Computed values

At the DD-r²SCANH level, ferruccite (sodium fluoborate) [Cmcm] shows a calculated energy gap of 15.57 eV.